Formula, Space group, Theory, Average electron effective mass [mₑ]
Ca2In2O5, "Pmm2, orthorhombic", DFT (r2SCAN), 0.31